Calculated properties

| Compound | Symmetry | Case | Theory | Remark | Surface energy [J/m2] | expt. |
|---|---|---|---|---|---|---|
| In8As7NS32 | P-4 | (120) surface | r2SCAN+rVV10 | - | 0.38 | - |
| Cu$_3$Mg(10-17) surface | R3m | - | DFT (r2SCAN) | - | 1.42 | - |
| CoNiAl2 | Fm-3m | (210) surface | DFT (r2SCAN) | - | 2.44 | - |
| RbHf2N3 | I4/mmm | (101) surface | DFT (r2SCAN) | - | 1.18 | - |
| Sn$_4$ZnPt$_5$Pd$_4$Sc$_5$(02-27) surface | P3m1 | - | DFT (r2SCAN) | - | 1.32 | - |
| Ni$_4$SrO$_8$(01-18) surface | R-3m | - | r2SCAN+U+rVV10 | - | 1.01 | - |
| Zn$_4$PS$_2$I(102) surface | I-4 | - | DFT (r2SCAN) | - | 0.47 | - |
| ordered Ba$_{0.5}$Ca$_{0.5}$H$_2$(1-11) surface | P-1 | - | DFT (r2SCAN) | - | 0.45 | - |
| ordered In$_{0.8}$Ga$_{0.2}$As(11-23) surface | R3m | - | DFT (r2SCAN) | - | 0.70 | - |
| Ti$_4$CaO$_8$(001) surface | P-1 | - | r2SCAN+U+rVV10 | - | 0.82 | - |
| V$_3$Ge$_5$As(201) surface | C2 | - | DFT (r2SCAN) | - | 1.02 | - |
| Ga$_9$Ge$_2$BiAs$_6$(100) surface | Imm2 | - | DFT (r2SCAN) | - | 0.64 | - |
| Cs$_4$Rb$_8$Cu$_{12}$SbO$_{32}$As$_7$(0001) surface | R3m | - | DFT (r2SCAN) | may be polar | 0.65 | - |
| Be$_2$LiBO$_4$(100) surface | Pmn2$_1$ | - | DFT (r2SCAN) | - | 1.22 | - |
| Ba$_2$Sb(100) surface | I4/mmm | - | r2SCAN+rVV10 | - | 0.55 | - |
| Ga$_2$PdLa$_6$(10-11) surface | P-62m | - | DFT (r2SCAN) | - | 0.91 | - |
| GaMgAgTe$_3$(112) surface | Cm | - | r2SCAN+rVV10 | - | 0.42 | - |
| Co2GeSi | P21 | (20-1) surface, no spin | DFT (r2SCAN) | - | 1.75 | - |
| CuScGe(21-31) surface | P-62m | - | DFT (r2SCAN) | - | 1.60 | - |
| In$_2$Zn$_3$Au$_{10}$Hf$_5$(101) surface | I4/mmm | - | DFT (r2SCAN) | - | 1.33 | - |
| Zr2Fe3Co | R-3m | (10-17) surface | DFT (r2SCAN) | - | 2.42 | - |
| MoZrSc$_2$N$_4$(10-1) surface | P-1 | - | DFT (r2SCAN) | - | 1.37 | - |
| CrB-type PtZr(110) surface | - | - | DFT (r2SCAN) | - | 1.92 | - |
| Ir2B | P63/mmc | (10-10) surface | DFT (r2SCAN) | - | 2.13 | - |
| La3O4 | P-3m1 | (01-12) surface | DFT (r2SCAN) | - | 0.77 | - |
| AlZn$_2$Mg$_4$LiO$_8$(110) surface | I4/mmm | - | r2SCAN+rVV10 | - | 1.17 | - |
| CoMnAs$_2$(02-21) surface | P-3m1 | - | DFT (r2SCAN) | - | 1.12 | - |
| W$_7$Nb$_2$C$_8$O$_2$(01-12) surface | R3m | - | DFT (r2SCAN) | perhaps lowered by a distortion | 3.11 | - |
| calcia (CaO) | P6$_3$/mmc | (11-28) surface | DFT (r2SCAN) | - | 1.16 | CaO (Fm-3m): mean surface energy 1.31 J/m² (heat of solution) |
| PaSc$_2$CsS$_4$(0001) surface | R-3m | - | DFT (PBEsol) | - | 0.36 | - |
| BiPt$_4$Pd$_4$(110) surface | I4/mmm | - | r2SCAN+rVV10 | - | 1.82 | - |
| cobalt(II) telluride (CoTe) | P6$_3$/mmc | (20-21) surface | DFT (r2SCAN) | - | 0.56 | - |